Computed values

With LDA, we obtain for a neutral native platinum interstitial in La2Pt3NiAl4 (P-4m2, #115) (30 atoms per supercell, pure elements as reference) (remark: doubtful: it includes the strain energy of another functional's geometry) an E_form of -1.37 eV.
Calculations on PtNi2Cu3 (P3m1, #156) with EAM (force field) yield a bulk modulus of 147 GPa.
With vdW-DF2, we obtain for YTa7Se4 (C2/m, #12) (two dopants in close proximity) a density of states within about 0.4 eV of the Fermi energy of 0.593 states/eV per atom.
Calculations on a Pd8SbP2(100) slab (C2/m, #12) (3.5 Å thick) with r2SCAN yield a density of states within about 0.2 eV of the Fermi energy of 0.759 states/eV per atom.
With r2SCAN, we obtain for a neutral rubidium vacancy (12-fold site) in Rb3CoH6 (Fm-3m, #225) (supercell of 40 atoms) a total magnetization of the cell of 1 μB and a maximum atom-resolved spin moment of 0.285 μB.
With HSE06, we obtain for a La4SnSe3(100) slab (I4/mmm, #139) (12.3 Å thick) a calculated VBM–CBM gap of 0.00 eV.
With HSE06, we obtain for As substituting for Te (site 2 of 2) in CaAl2Te4 (Cccm) (1 in 16) a calculated largest energy gap near the Fermi level of 1.948 eV and a calculated electronic gap between occupied and empty levels of 0.000 eV.
With PET-OMat-S (machine-learned potential), we obtain for neutral antisite ruthenium on the vanadium sublattice in VRu3Si2 (P4/mmm, #123) (24 atoms per supercell, pure elements as reference) an E_form of 0.99 eV.
Calculations on U2W (I4/mmm, #139) with HSE12s yield a density of states within about 0.2 eV of the Fermi energy of 1.538 states/eV per atom and an average v_F of 2.995 10⁵ m/s.
With PBEsol, we obtain for a Ti4AlSiC2(11-20) slab (P-6m2, #187) (6.1 Å thick) a calculated VBM–CBM gap of 0.00 eV.
Calculations on titanium substituting for platinum (next to 6 Te) in mitrofanovite Pt3Te4 (R-3m, #166) (sublattice concentration 1/12) with HSE06 (remark: doubtful: a missing or small moment may come from starting with too little spin, or none) yield a total magnetization of the cell of 0.000 μB and a maximum atom-resolved spin moment of 0.000 μB.
With HSE06, we obtain for sulfur substituting for nitrogen in Sr4N2HBr (R-3m, #166) (sublattice concentration 1/8) a calculated largest energy gap near the Fermi level of 2.520 eV and a calculated electronic gap between occupied and empty levels of 0.000 eV.
Calculations on a Zr3N2(0001) slab (R-3c, #167) (7.8 Å thick) with PBEsol yield a surface energy of 2.63 J/m2.
Calculations on LaY5Sn3N2 (Imm2, #44) with r2SCAN yield a ΔE_f of -1.22 eV per atom.
Calculations on a neutral native oxygen interstitial in Sc2Ir2O7 (Fd-3m, #227) (supercell of 44 atoms) with HSEsol yield a density of states within about 0.4 eV of the Fermi energy of 0.211 states/eV per atom.
Calculations on W3B (Cmcm) with revTPSS yield a density of states within about 0.4 eV of the Fermi energy of 0.524 states/eV per atom.
With TM, we obtain for a neutral Na vacancy (site 2 of 2) in Na4AgI5 (R-3m) (30-atom cell) a total magnetization of the cell of 0.961 μB and a maximum atom-resolved spin moment of 0.101 μB.
With HISS, we obtain for a B11 TiAu(100) slab (P4/nmm, #129) (9.9 Å thick) a calculated VBM–CBM gap of 0.00 eV.
Calculations on a Ta3Cu2Al3(11-20) slab (P3m1, #156) (10.9 Å thick) with HISS yield a calculated VBM–CBM gap of 0.00 eV.
Calculations on FeCo3Ga2 (P4/mmm) with PBEsol yield a softest optical mode frequency at q = 0 (negative if unstable) of 135.2 cm-1.
Calculations on a Cs2AgIrCl6(110) slab (Fm-3m, #225) (7.1 Å thick) with HSE06 yield a mean nearest-neighbor separation of 2.600 Å, a separation of the film's two opposite outermost atomic planes of 6.836 Å and a smallest interatomic separation of 2.311 Å.
With HSE06, we obtain for an Ir3Ni(11-20) slab (P-6m2, #187) (4.0 Å thick) a calculated VBM–CBM gap of 0.00 eV.
Calculations on V substituting for Sr in tetragonal SrTiO3 (I4/mcm) (1 in 8) with PBEsol yield an energy of substitution of 5.74 eV.
With optB88-vdW, we obtain for lanthanum substituting for scandium (12-fold site) in Sc3AsTe (P21/m, #11) (sublattice concentration 1/18) a density of states within about 0.4 eV of the Fermi energy of 0.857 states/eV per atom.